[r2SCAN meta-GGA] Ba3In2Sn2 in Immm: interband contribution to ε2 at 3 eV = 12, interband contribution to ε2 at 5 eV = 5.2